Q: What does PET-MAD-S 1.6 (machine-learned potential) give for Pb5Se2Te3 (R3m) (remark: doubtful: it relaxed to a cell whose proportions differ from the given one's by over 8%)?
A: The E_form is -0.40 eV per atom.

Task: estimate the r²SCAN result for cubic zirconium oxide sulfide (#216) (remark: doubtful: it includes the strain energy of another functional's geometry).
Answer: E_form -2.08 eV per atom

Task: estimate the PBEsol result for VTaGe4 (Pmc21).
Answer: E_form -0.21 eV per atom

Task: estimate the PBE result for tetragonal Nd₂CoO₄ (#139).
Answer: E_form -2.56 eV per atom